formula; symmetry; system; method; remark; result
p(2×1)-O/Mo(110) with O at 0.5 ML in 3-fold hollow sites; -; one impact of a neutral 25 eV Xe atom, incident along the normal, on a line that passes 0.97 Å from Mo 0.1 Å below the top and 1.70 Å from Mo at the top, slab at 0 K; PBEsol molecular dynamics; "not checked against measurements; one trajectory, not a mean"; "Xe projectile depth at deepest penetration (from the topmost host atom, positive downward) -0.97 Å; highest recoil energy among substrate atoms 10.01 eV"
5-layer MoSe2 polytype stacked AbA CaC BcB CaC AbA (anion sites in capitals, lettered from the bottom); -; sites lettered from the bottom, anions in capitals; optB86b-vdW; not checked against measurements; "difference in mean electrostatic potential at the atomic sites (layer 2 minus layer 1, counted from the bottom) 59.9 mV; difference in mean electrostatic potential at the atomic sites (layer 3 minus layer 2, counted from the bottom) 50.3 mV; difference in mean electrostatic potential at the atomic sites (layer 4 minus layer 3, counted from the bottom) -50.3 mV; difference in mean electrostatic potential at the atomic sites (layer 5 minus layer 4, counted from the bottom) -59.9 mV"
silicon-rich hydrogenated amorphous silicon nitride (SiN:H) with 13% H (modelled as Si52N56H16); -; reaction Si-N + HCl → Si-Cl + H-N of one molecule with one Si-N bond, at one 1.71 Å bond picked as typical, with the attacked Si bonded to 4 N, and the leaving N to 3 Si at angles of 105° and 117° to the bond, in the product; r2SCAN+rVV10; "the glass is a bond-switching model; the attacked bond doesn't fully break"; "r(Si_attacked–N_leaving) 1.84 Å; r(Si_attacked–Cl_molecule) 2.27 Å; d(Cl_molecule–H_transferred) 2.63 Å; distance between the leaving-group nitrogen and the transferring hydrogen 1.04 Å"
gaseous SiHBrI2; -; name: bromodiiodosilane; binary-encounter-Bethe (BEB) theory on G0W0 levels//ωB97X-D3(BJ); this method missed its lab check; maximum total EI cross section 18.6 Å²
β-Si3N4(0001) with 6.0 NH2/nm² and 6.0 NH/nm²; -; "band of the bend of CH bonded to two C and Hf (mixed with the C-C stretch of CH bonded to two C and Hf; C-C stretch of CH3 bonded to C; the highest in wavenumber of 5 such; one mode per cell) at the reacting site after the step N-H* + Hf(MeCp)2Me(OMe) → N-Hf(MeCp)2(OMe)* + CH4, 1.5 nm² cell"; rev-vdW-DF2; "such values missed their lab check in r2SCAN+rVV10; the product may have lower forms"; ω_harm 1497 cm-1
gallium phosphide (GaP); F-43m, #216; interstitial Li at the Ga core of the Lomer edge dislocation, Burgers vector 1/2⟨110⟩, line along ⟨110⟩, glide plane (001), core structure: 5/7 ring, one defect per 15.4 Å of line; dielectric-dependent r2SCAN hybrid on r2SCAN geometries; "the same calculation in r2SCAN missed its lab check in Si; includes the potential of a charged line, which depends on the cell; the crystal between the cell's cores is strongly sheared"; E_b to the dislocation (q = +1, E_b > 0 attractive) 0.87 eV
gas-phase ligand exchange CoCl2 + SiH3N(CH3)2 → Co(N(CH3)2)Cl + SiH3Cl; -; -; ωB97M-V//ωB97X-D3(BJ); not checked against measurements; "ΔH of reaction at 298 K 47.6 kJ mol⁻¹; reaction free energy ΔG at 100 °C and 1 bar 42.3 kJ mol⁻¹; reaction free energy ΔG at 200 °C and 1 bar 41.0 kJ mol⁻¹; reaction free energy ΔG at 300 °C and 1 bar 39.8 kJ mol⁻¹; reaction free energy ΔG at 400 °C and 1 bar 38.7 kJ mol⁻¹"
an intermediate of the gas-phase oxidative addition TaHCp2 + GeH4 → TaH2(GeH3)Cp2; -; triplet, with both the old and the new bonds; ωB97M-V//ωB97X-D3(BJ); "not checked against measurements; strong spin-orbit coupling is left out"; H_rel (298 K, separated reactants as zero) 87.4 kJ mol⁻¹
substitutional Zn (on Ti) at the (131) twin interface in Strukturbericht C54 TiSi2; -; 2.74 solute atoms per nm², with a the shortest axis and c the longest; LAK + Landauer transport; "the same calculation in r2SCAN missed its lab check on pure metals' clean boundaries; may not be converged"; "ΔRA relative to the clean boundary 0.39 fΩ m²; specific resistance 2.30 fΩ m²; mean probability of electron backscattering at the interface 59.1 %; Landauer conductance per unit area 0.2570 ×10¹⁵ S/m²"
amorphous Ga-Zn oxide (Ga:Zn = 1:1); -; "O atom (bonded to 1 Ga and 3 Zn; 3.37 Å from the defect) at an O vacancy (charge 0; the missing O was bonded to 2 Ga and 1 Zn; nearest metals Zn at 1.5 Å, Ga at 1.6 Å, Ga at 2.5 Å, Zn at 3.0 Å and Ga at 3.3 Å)"; r²SCAN; "such values missed their lab check; a learned potential made the glass; the sign means little, as η is near 1"; "electric quadrupole coupling constant C_Q of the O-17 nucleus 2.35 MHz; EFG tensor asymmetry 0.96"
clean (001)-oriented monoclinic HfO2 surface; -; "surface Hf atom (bonded to 4 O, and to 2 Cl of the adsorbate; 0.5 Å below the adsorbate-free surface's top heavy atom) beside intact adsorbed Cl2, coverage 0.95 per nm²"; r2SCAN on r2SCAN+rVV10 geometries; "the surface is metastable, as it has a lower form; partly dissociated, with a bond stretched by over 18%; at best metastable, as a reacted form is lower; a bond of the surface opens"; "Bader charge on Hf in the ground state 2.58 e; final-state Bader charge of Hf, including the core-hole charge 2.69 e"
amorphous In-Zn oxide (In:Zn = 5:1); -; O atom (bonded to 2 In and 2 Zn at 1.97 to 2.16 Å), defect-free, quenched sample 4; r2SCAN with semicore states; "such values missed their lab check; a learned potential made the glass"; electric quadrupole coupling constant C_Q of the O-17 nucleus -1.44 MHz
O3 on GaN(10-10) with each top-layer Ga capped by one F and each top-layer N by one H; -; coverage 1.01 per nm², intact; HSE06-D3//r2SCAN+rVV10; not checked against measurements; energy of adsorption, negative when adsorption is favorable -0.35 eV
zinc blende Ge0.5Si0.5; -; Zr incorporated on the Si sublattice (Zr_Si), ordered model, neutral, Zr relaxed off the site; r2SCAN + T-matrix; "not checked against measurements; the real, disordered material conducts heat much less well"; lowest resonance frequency of phonon scattering from scattering phase shifts, sharp and broad resonances alike 2.0 THz
H-saturated Ge(110) (one H bonded to each top Ge atom) after 2.9 HCl per nm² have been adsorbed; -; reaction HCl(g) → HCl(surface, split or whole), 1.36 nm² cell; r2SCAN+rVV10; "this method missed its lab check on metals; a rebuilt layer, which a real surface needn't reach"; "mean energy of reaction for building up this coverage from zero -0.30 eV; mean reaction energy between 2.2 nm⁻² and this coverage -0.17 eV"
wurtzite AlN; P63mc; Zr on Al's site next to a vacancy of N, charge 0, spin 1, about Cs symmetry, nucleus: N with 4 Al at 1.90 to 1.94 Å and 1 Zr at 2.86 Å, 2.86 Å from the atom with the most spin; DD-PBE0 on HSE06 geometries; -; "a_iso(¹⁴N) 8.52 MHz; nitrogen-14 anisotropic hyperfine parameter (A∥ − a)/2 0.90 MHz; quadrupolar coupling constant C_Q for nitrogen-14 0.67 MHz; Voronoi atomic spin population ρ 0.055 electrons"
rhenium (Re); P63/mmc, #194; free-standing 0.22 nm thick (0001) film, 1 atomic layer; PBEsol on rescaled r2SCAN geometries; the relaxation wasn't fully converged; N(E_F) 2.14 states/(eV atom)
amorphous In2O3; -; "O atom (bonded to 4 In; 2.97 Å from the defect) at interstitial H (charge -1; as a hydroxyl; nearest metals In at 2.3 Å, In at 2.7 Å, In at 2.7 Å, In at 2.8 Å and In at 3.1 Å)"; r²SCAN; "not checked against measurements; a learned potential made the glass; it may ionize in a larger cell; metals trap two of the electrons, and in HSE06 such forms are almost never as stable as charge +1; includes a lasting rearrangement of the glass; without the cell's charged background, about 0.2 eV higher per unit of positive charge; with the core hole its sign may differ"; "initial-state O 1s core-level binding energy shift relative to the O average in the defect-free film 0.33 eV; initial-state chemical shift of the O 1s XPS binding energy from the same atom's defect-free value -0.11 eV"
Ru at the coincidence interface of Ir(111) with two sheets of graphene; -; substituting on the most compressed Ir site, one solute atom per 0.83 nm², matched at 13:16 surface cells, rotated by 13.9°, graphene strained by -0.5% and -0.5%; r2SCAN+rVV10; "not checked against measurements; an idealized interface, with no sites tried inside the graphene"; energy of the segregated solute minus that of the solute on a substitutional site in bulk Ir -0.11 eV
gas-phase ion-pair formation e⁻ + CoFCl(tmeda) → CoCl(tmeda)⁺ + F⁻ + e⁻; -; tmeda: tetramethylethylenediamine; PBE0-D3(BJ)//ωB97X-D3(BJ); not checked against measurements; E_th (thermochemical, 0 K) 7.26 eV
single Au adatom on clean InP(110); -; -; transition-state theory on rev-vdW-DF2 with r2SCAN+rVV10's prefactor; the same calculation in r2SCAN+rVV10 missed its lab check on barriers; "single-path hopping rate in the most favourable direction at 25 °C 1.3e+10 s⁻¹; single-path hopping rate in the most favourable direction at 100 °C 3.3e+10 s⁻¹"
a-InGaZnO4 (cooling rate 3 K/ps); -; "O atom (bonded to 1 In, 1 Ga and 2 Zn; 2.81 Å from the defect) at an O vacancy (charge +2; the missing O was bonded to 1 Ga and 2 Zn; nearest metals Zn at 2.2 Å, Ga at 2.7 Å, Zn at 2.8 Å, Zn at 3.0 Å and Ga at 3.5 Å)"; r²SCAN; "such values missed their lab check; a learned potential made the glass; includes a lasting rearrangement of the glass"; "electric quadrupole coupling constant C_Q of the O-17 nucleus 4.15 MHz; EFG tensor asymmetry 0.56"
monoclinic ZrO2; P21/c; C on O's site, on the O site with 3 Zr neighbours at a mean 2.09 Å, net spin 0 μB at charge +4 and 1 μB at charge +3; r²SCAN; it has rearranged away from the named sites; "configuration coordinate displacement ΔQ for the +4/+3 transition 2.15 amu^½ Å; peak atomic displacement for the +4/+3 charge-state pair 0.18 Å"
Br/Pd(111) with 5.1 Br atoms nm⁻² adsorbed on the originally clean surface; -; 0.79 nm² cell; r2SCAN+rVV10; "its electronic state is in doubt; r2SCAN+rVV10's magnetism here may be an artefact"; "initial mean Bader charge of surface Pd later bonded to 1 added Br -0.04 e; final-state mean Bader charge of surface palladium bonded to 1 added Br 0.08 e; mean Pd–Pd back-bond length before modification, for back bonds that stay intact, surface Pd bonded to 1 of the added Br 2.754 Å; mean d(Pd–Pd) of intact back bonds, post-modification, surface Pd with 1 added Br 2.751 Å"
a single Co adatom on Ta(110) with Cu in a quarter of its top layer; -; -; GGA-PBEsol; "not checked against measurements; the adatom is metastable, as it's lower once it enters or rearranges the surface; functionals disagree on its spin; the added element's arrangement is assumed"; adatom migration barrier for hopping in the most favourable direction 0.861 eV
amorphous In-Zn-O with In:Zn = 1:3; -; "O atom (neighbours Zn at 1.91 Å (which has 4 O), Zn at 1.98 Å (4 O), Zn at 2.01 Å (4 O), Zn at 2.20 Å (4 O); 2.67 Å from the defect) at interstitial H (charge -1; as H on metal; nearest metals Zn at 1.6 Å, Zn at 2.4 Å, Zn at 2.4 Å, Zn at 2.7 Å and Zn at 3.2 Å)"; HSE06 ΔSCF on r2SCAN geometries; "not checked against measurements; a learned potential made the glass; usually not the lowest form at this charge; includes a lasting rearrangement of the glass; without the cell's charged background, about 0.2 eV higher per unit of positive charge"; O 1s BE shift vs. mean O BE of the defect-free film -0.27 eV
α-cristobalite SiO2(101) surface with a coverage of 4.9 Cl/nm²; -; "etch step (*O)2SiCl2 + HCl(g) + H2O(g) → (*O)SiCl3 + *OH + H2O(g) (HCl breaking the Si-O back bond, with H2O as the proton's relay; once the site has reacted with 1 HCl), 1.63 nm² cell"; HSE06-D3(BJ)//r2SCAN+rVV10; -; lowest unoccupied energy level of the slab relative to vacuum after the reaction step and removal of any gaseous product -1.52 eV
MFM capacitor at V = 0 (film: Pca21 Hf0.5Zr0.5O2 (001), both electrodes: TaN (111) with Ta termination); -; 8 cation planes thick, ordered alloy, rock-salt TaN strained to fit the film, abrupt single-domain model, polarization counted from cubic fluorite, with 1/2 O removed and 1/2 N added for each outermost cation at its top interface; LDA on r2SCAN+rVV10 geometries; "not checked against measurements; an electrode reconstructed"; excess energy of the P↑ state over the P↓ state 0.79 J m⁻²
H loss from CH3CCHC* to give CH2CCHC* and H* on the Si-terminated (210) facet of HfSi (axis convention b < c < a); -; -; RPBE//rev-vdW-DF2; -; activation energy from the adsorbed reactant 0.98 eV
uncovered (0001) face of ruthenium; -; "band of the antisymmetric Ru-B stretch of B bonded to three Ru (mixed with the antisymmetric stretch of H bonded to B and Ru; the higher in wavenumber of 2 such; one mode per cell) at the reacting site after the step BH3 → BH2* + H*, 1.0 nm² cell"; rev-vdW-DF2; "not checked against measurements; the product may have lower forms"; IR intensity per cell from the dynamic dipole normal to the surface 0.0 km/mol
aqueous cleavage of the Ge-O bond in Ge(GeH3)3-OGeH3 (cluster model of germanium's native oxide) by H3PO4; -; 3 further explicit waters, etchant at 1 mol/L, associative path; PBE0-D3(BJ)/SMD//B3LYP-D4; "this method missed its lab check; no saddle was found, so a constrained structure stands in for it"; ΔG(isolated reactants → transition state 2) for cleavage of the Ge–O bond at 25 °C 27.5 kJ mol⁻¹
boron carbide (B4C); Cm, #8; Au interstitial defect (Au_i), with the pure elements as reservoirs; r2SCAN with HSE06 band edges; "a lower state may be missing; not checked against measurements"; "defect formation energy with E_F halfway between the VBM and CBM 8.69 eV; q minimizing the formation energy E_f(q) at E_F = E_g/2 above the VBM 1 e"